Simulation summary

When the hydrogen–oxygen-vacancy complex in the vicinity of the Si(001)–HfO2 interface (2.7 Å deep in a-HfO2 from interface 1 (top (001) surface of Si)) is calculated with r²SCAN (remark: one site in one model; the passivant doesn't stay bonded at the defect; a nearby site is lower; a lower state of another sort isn't counted; includes a wider rearrangement of the stack; its depth differs with its charge; the same calculation in HSE06 missed its lab check), the (+3/+1) charge transition level above the Si VBM is 0.12 eV.
We ran HSE06 on N vacancy close to the Si(111)/Si3N4 interface (interface 1, depth 1.2 Å into a-Si3N4, 3 silicon neighbors) (remark: one site in one model; a metastable level; this method missed its lab check) and found that its (0/-1) charge transition level above the Si VBM is 0.05 eV, its depth of the (0/-1) transition level below the Si conduction band edge is 1.07 eV, its Et − Ev (0/-1), a-Si3N4 is 1.54 eV and its energy from the 0/-1 transition level up to the amorphous Si3N4 CBM is 2.90 eV.